Calculated properties

NiAuSb (F4̄3m, No. 216) by r2SCAN => 11 component of the elastic stiffness tensor in Voigt notation 152 GPa, 12 component of the elastic stiffness tensor in Voigt notation 107 GPa, 44 component of the elastic stiffness tensor in Voigt notation 18.5 GPa
Mn₂NiPt₆ (Fmmm, No. 69) by r2SCAN => 11 component of the elastic stiffness tensor in Voigt notation 303 GPa, 12 component of the elastic stiffness tensor in Voigt notation 166 GPa, 13 component of the elastic stiffness tensor in Voigt notation 197 GPa, 22 component of the elastic stiffness tensor in Voigt notation 287 GPa, 23 component of the elastic stiffness tensor in Voigt notation 167 GPa, 33 component of the elastic stiffness tensor in Voigt notation 306 GPa
Ba₆SrIn₂ (C2/m, No. 12) by r2SCAN => 44 component of the elastic stiffness tensor in Voigt notation 9.5 GPa, 55 component of the elastic stiffness tensor in Voigt notation 3.0 GPa, 66 component of the elastic stiffness tensor in Voigt notation 11.1 GPa, 15 component of the elastic stiffness tensor in Voigt notation 0.0 GPa, 25 component of the elastic stiffness tensor in Voigt notation -0.9 GPa, 35 component of the elastic stiffness tensor in Voigt notation 0.5 GPa
La₂CuFeO₆ (P2₁/c, No. 14) by r2SCAN+U => 44 component of the elastic stiffness tensor in Voigt notation 76.5 GPa, 55 component of the elastic stiffness tensor in Voigt notation 87.2 GPa, 66 component of the elastic stiffness tensor in Voigt notation 79.5 GPa, 15 component of the elastic stiffness tensor in Voigt notation 1.3 GPa, 25 component of the elastic stiffness tensor in Voigt notation 1.6 GPa, 35 component of the elastic stiffness tensor in Voigt notation -2.8 GPa
ZrFe₆Sn₆ (P6/mmm, No. 191) by r2SCAN => 11 component of the elastic stiffness tensor in Voigt notation 219 GPa, 12 component of the elastic stiffness tensor in Voigt notation 71.5 GPa, 13 component of the elastic stiffness tensor in Voigt notation 52.3 GPa, 33 component of the elastic stiffness tensor in Voigt notation 239 GPa, 44 component of the elastic stiffness tensor in Voigt notation 51.3 GPa
CaSnSe₂ (P4/mmm, No. 123) by r2SCAN+rVV10 => 11 component of the elastic stiffness tensor in Voigt notation 98.9 GPa, 12 component of the elastic stiffness tensor in Voigt notation 50.3 GPa, 13 component of the elastic stiffness tensor in Voigt notation 16.1 GPa, 33 component of the elastic stiffness tensor in Voigt notation 133 GPa, 44 component of the elastic stiffness tensor in Voigt notation 17.9 GPa, 66 component of the elastic stiffness tensor in Voigt notation 59.0 GPa
C₆H₆AgBF₄N₄ (Pc, No. 7) by r2SCAN+rVV10 => 44 component of the elastic stiffness tensor in Voigt notation 4.0 GPa, 55 component of the elastic stiffness tensor in Voigt notation 20.2 GPa, 66 component of the elastic stiffness tensor in Voigt notation 3.1 GPa, 15 component of the elastic stiffness tensor in Voigt notation -18.5 GPa, 25 component of the elastic stiffness tensor in Voigt notation 0.4 GPa, 35 component of the elastic stiffness tensor in Voigt notation -7.1 GPa
YRuAl₁₁ (C2/m, No. 12) by r2SCAN => 11 component of the elastic stiffness tensor in Voigt notation 185 GPa, 12 component of the elastic stiffness tensor in Voigt notation 60.0 GPa, 13 component of the elastic stiffness tensor in Voigt notation 67.9 GPa, 22 component of the elastic stiffness tensor in Voigt notation 198 GPa, 23 component of the elastic stiffness tensor in Voigt notation 75.7 GPa, 33 component of the elastic stiffness tensor in Voigt notation 143 GPa
MnSiB (P21/m) by r2SCAN => 44 component of the elastic stiffness tensor in Voigt notation 208 GPa, 55 component of the elastic stiffness tensor in Voigt notation 187 GPa, 66 component of the elastic stiffness tensor in Voigt notation 155 GPa, 15 component of the elastic stiffness tensor in Voigt notation -17.0 GPa, 25 component of the elastic stiffness tensor in Voigt notation 0.6 GPa, 35 component of the elastic stiffness tensor in Voigt notation -9.2 GPa
Mg₄Pt₂AlSi (P6̄m2, No. 187) by r2SCAN => 11 component of the elastic stiffness tensor in Voigt notation 230 GPa, 12 component of the elastic stiffness tensor in Voigt notation 96.7 GPa, 13 component of the elastic stiffness tensor in Voigt notation 35.1 GPa, 33 component of the elastic stiffness tensor in Voigt notation 164 GPa, 44 component of the elastic stiffness tensor in Voigt notation 60.9 GPa
InF (Pbcm, No. 57) by r2SCAN+rVV10 => 44 component of the elastic stiffness tensor in Voigt notation 18.7 GPa, 55 component of the elastic stiffness tensor in Voigt notation 13.5 GPa, 66 component of the elastic stiffness tensor in Voigt notation 2.1 GPa
perovskite NdScO₃ by r2SCAN => 44 component of the elastic stiffness tensor in Voigt notation 89.9 GPa, 55 component of the elastic stiffness tensor in Voigt notation 85.8 GPa, 66 component of the elastic stiffness tensor in Voigt notation 107 GPa
YRhAs (P-62m) by r2SCAN => 11 component of the elastic stiffness tensor in Voigt notation 183 GPa, 12 component of the elastic stiffness tensor in Voigt notation 86.9 GPa, 13 component of the elastic stiffness tensor in Voigt notation 117 GPa, 33 component of the elastic stiffness tensor in Voigt notation 214 GPa, 44 component of the elastic stiffness tensor in Voigt notation 72.5 GPa
SrPtSeO₆ (P312, No. 149) by r2SCAN => 11 component of the elastic stiffness tensor in Voigt notation 251 GPa, 12 component of the elastic stiffness tensor in Voigt notation 129 GPa, 13 component of the elastic stiffness tensor in Voigt notation 62.6 GPa, 33 component of the elastic stiffness tensor in Voigt notation 132 GPa, 44 component of the elastic stiffness tensor in Voigt notation 45.5 GPa, 15 component of the elastic stiffness tensor in Voigt notation -15.5 GPa
KC₆O₃NH₂Cl₂ (P1̄, No. 2) by r2SCAN+rVV10 => 44 component of the elastic stiffness tensor in Voigt notation 5.2 GPa, 55 component of the elastic stiffness tensor in Voigt notation 8.5 GPa, 66 component of the elastic stiffness tensor in Voigt notation 9.9 GPa, 14 component of the elastic stiffness tensor in Voigt notation -1.6 GPa, 15 component of the elastic stiffness tensor in Voigt notation 0.2 GPa, 16 component of the elastic stiffness tensor in Voigt notation 4.3 GPa
β-HgCrO₄ by r2SCAN => 44 component of the elastic stiffness tensor in Voigt notation 6.4 GPa, 55 component of the elastic stiffness tensor in Voigt notation 0.9 GPa, 66 component of the elastic stiffness tensor in Voigt notation 15.0 GPa
MgNiAl₄ (Pmma, No. 51) by r2SCAN => 11 component of the elastic stiffness tensor in Voigt notation 180 GPa, 12 component of the elastic stiffness tensor in Voigt notation 56.4 GPa, 13 component of the elastic stiffness tensor in Voigt notation 46.8 GPa, 22 component of the elastic stiffness tensor in Voigt notation 158 GPa, 23 component of the elastic stiffness tensor in Voigt notation 63.9 GPa, 33 component of the elastic stiffness tensor in Voigt notation 163 GPa
BaLaCuSe₃ (Cmcm, No. 63) by r2SCAN+rVV10 => 11 component of the elastic stiffness tensor in Voigt notation 98.8 GPa, 12 component of the elastic stiffness tensor in Voigt notation 34.8 GPa, 13 component of the elastic stiffness tensor in Voigt notation 21.4 GPa, 22 component of the elastic stiffness tensor in Voigt notation 61.6 GPa, 23 component of the elastic stiffness tensor in Voigt notation 31.5 GPa, 33 component of the elastic stiffness tensor in Voigt notation 92.0 GPa
BaMgTiF₇ (P2₁/c, No. 14) by r2SCAN+U => 44 component of the elastic stiffness tensor in Voigt notation 31.1 GPa, 55 component of the elastic stiffness tensor in Voigt notation 27.8 GPa, 66 component of the elastic stiffness tensor in Voigt notation 36.0 GPa, 15 component of the elastic stiffness tensor in Voigt notation 5.0 GPa, 25 component of the elastic stiffness tensor in Voigt notation -7.5 GPa, 35 component of the elastic stiffness tensor in Voigt notation 3.8 GPa
orthorhombic CsCu₅S₃ by r2SCAN => 44 component of the elastic stiffness tensor in Voigt notation 10.6 GPa, 55 component of the elastic stiffness tensor in Voigt notation 9.5 GPa, 66 component of the elastic stiffness tensor in Voigt notation 21.9 GPa
Ti₂Nb₄C₃S₃ (C2/c, No. 15) by r2SCAN => 11 component of the elastic stiffness tensor in Voigt notation 341 GPa, 12 component of the elastic stiffness tensor in Voigt notation 98.2 GPa, 13 component of the elastic stiffness tensor in Voigt notation 130 GPa, 22 component of the elastic stiffness tensor in Voigt notation 335 GPa, 23 component of the elastic stiffness tensor in Voigt notation 133 GPa, 33 component of the elastic stiffness tensor in Voigt notation 356 GPa
TaIrSi (Pnma, No. 62) by r2SCAN => 44 component of the elastic stiffness tensor in Voigt notation 149 GPa, 55 component of the elastic stiffness tensor in Voigt notation 152 GPa, 66 component of the elastic stiffness tensor in Voigt notation 159 GPa
CaMgAu (Pnma, No. 62) by r2SCAN => 44 component of the elastic stiffness tensor in Voigt notation 31.8 GPa, 55 component of the elastic stiffness tensor in Voigt notation 20.6 GPa, 66 component of the elastic stiffness tensor in Voigt notation 29.4 GPa
ScTa2NbC4 (P2/m) by r2SCAN => 11 component of the elastic stiffness tensor in Voigt notation 566 GPa, 12 component of the elastic stiffness tensor in Voigt notation 137 GPa, 13 component of the elastic stiffness tensor in Voigt notation 157 GPa, 22 component of the elastic stiffness tensor in Voigt notation 570 GPa, 23 component of the elastic stiffness tensor in Voigt notation 158 GPa, 33 component of the elastic stiffness tensor in Voigt notation 544 GPa
Mn₄GeSe₈ (R3̄m, No. 166) by r2SCAN => 11 component of the elastic stiffness tensor in Voigt notation 93.8 GPa, 12 component of the elastic stiffness tensor in Voigt notation 24.9 GPa, 13 component of the elastic stiffness tensor in Voigt notation 19.3 GPa, 33 component of the elastic stiffness tensor in Voigt notation 50.3 GPa, 44 component of the elastic stiffness tensor in Voigt notation 24.0 GPa, 14 component of the elastic stiffness tensor in Voigt notation -3.6 GPa
Rh₃Zn₂Ga (Cmmm, No. 65) by r2SCAN => 44 component of the elastic stiffness tensor in Voigt notation 111 GPa, 55 component of the elastic stiffness tensor in Voigt notation 111 GPa, 66 component of the elastic stiffness tensor in Voigt notation 69.9 GPa
Hf₄PdAg (P4/mmm, No. 123) by r2SCAN => 11 component of the elastic stiffness tensor in Voigt notation 215 GPa, 12 component of the elastic stiffness tensor in Voigt notation 62.6 GPa, 13 component of the elastic stiffness tensor in Voigt notation 119 GPa, 33 component of the elastic stiffness tensor in Voigt notation 147 GPa, 44 component of the elastic stiffness tensor in Voigt notation 75.8 GPa, 66 component of the elastic stiffness tensor in Voigt notation 55.1 GPa
La₂Rh₃IrSi₄ (P4̄m2, No. 115) by r2SCAN => 11 component of the elastic stiffness tensor in Voigt notation 232 GPa, 12 component of the elastic stiffness tensor in Voigt notation 129 GPa, 13 component of the elastic stiffness tensor in Voigt notation 118 GPa, 33 component of the elastic stiffness tensor in Voigt notation 217 GPa, 44 component of the elastic stiffness tensor in Voigt notation 71.4 GPa, 66 component of the elastic stiffness tensor in Voigt notation 52.3 GPa
Sc₅Co₄Ag (P4/mmm, No. 123) by r2SCAN => 11 component of the elastic stiffness tensor in Voigt notation 180 GPa, 12 component of the elastic stiffness tensor in Voigt notation 48.1 GPa, 13 component of the elastic stiffness tensor in Voigt notation 58.1 GPa, 33 component of the elastic stiffness tensor in Voigt notation 163 GPa, 44 component of the elastic stiffness tensor in Voigt notation 54.5 GPa, 66 component of the elastic stiffness tensor in Voigt notation 54.8 GPa
MnCo10B3 (Fm-3m) by r2SCAN => 11 component of the elastic stiffness tensor in Voigt notation 313 GPa, 12 component of the elastic stiffness tensor in Voigt notation 153 GPa, 44 component of the elastic stiffness tensor in Voigt notation 105 GPa
TiNi₄Ga (C2/m, No. 12) by r2SCAN => 44 component of the elastic stiffness tensor in Voigt notation 98.5 GPa, 55 component of the elastic stiffness tensor in Voigt notation 63.0 GPa, 66 component of the elastic stiffness tensor in Voigt notation 109 GPa, 15 component of the elastic stiffness tensor in Voigt notation 21.0 GPa, 25 component of the elastic stiffness tensor in Voigt notation 11.4 GPa, 35 component of the elastic stiffness tensor in Voigt notation -33.3 GPa
LaCoRh₂Ga₄ (R3̄m, No. 166) by r2SCAN => 11 component of the elastic stiffness tensor in Voigt notation 213 GPa, 12 component of the elastic stiffness tensor in Voigt notation 94.0 GPa, 13 component of the elastic stiffness tensor in Voigt notation 69.3 GPa, 33 component of the elastic stiffness tensor in Voigt notation 154 GPa, 44 component of the elastic stiffness tensor in Voigt notation 59.7 GPa, 14 component of the elastic stiffness tensor in Voigt notation -27.0 GPa